* Hf4TiSnSi2O16 [P-4m2]: LDA formation energy -3.38 eV atom⁻¹
* ordered Sc<sub>0.8</sub>Al<sub>0.2</sub>N [I4/mmm, #139], at 2.5 GPa: CHGNet 0.3.0 (machine-learned potential) softest optical mode frequency at q = 0 (negative if unstable) -261.6 cm⁻¹
* K5NI2 [P4/mmm]: PBEsol calculated band gap 0.00 eV
* Al3 As1 Ga3 P5 [P3m1, #156], -0.5% biaxial strain in the (0001) plane: RPBE atomic volume 21.8 Å³ per atom
* CuPt-ordered In<sub>0.5</sub>Al<sub>0.5</sub>P [R3m, #160], -3% biaxial strain in the (0001) plane: PBE (remark: without LO-TO splitting) ω<sub>max</sub>(Γ) 419 cm⁻¹
* VWS2Se2, sheet, on the lattice of NbWS2Se2: r2SCAN (remark: doubtful) work function φ 5.91 eV
* Cd1 Pb1 Ti2 [I4/mmm, #139]: PET-OMAD-S (machine-learned potential) shear modulus (VRH average) 38.62 GPa, E<sub>VRH</sub> 102.1 GPa, ω<sub>max</sub>(Γ) of the simulation cell 246.9 cm⁻¹, energy per atom referenced to the Pmmm atomic arrangement -21.49 meV atom⁻¹
* ZrCl4 [P2/c], -3% uniaxial strain along [100], other dimensions held: optB88-vdW calculated minimum direct band gap 3.276 eV
* 1T-platinum ditelluride, on the lattice of VTe2: PBE+D3(BJ) mean nearest-neighbour (NN) spacing 2.675 Å, average nearest-neighbor distance at the 6-coordinate Pt site 2.675 Å
* CuAlSn2O6 [R3]: MACE-MPA-0 (machine-learned potential) formation energy -1.78 eV atom⁻¹
* Al1 H2 Sc1 Te2 [Pmm2, #25]: LDA (remark: doubtful: the k-mesh, or the interpolation on it, may be too coarse) density of states N(E) averaged over approximately E<sub>F</sub> ± 0.2 eV 0.202 states/eV per atom
* Sb6AlP4As3 [R3m]: WC density of states N(E) averaged over approximately E<sub>F</sub> ± 0.4 eV 0.205 states/eV per atom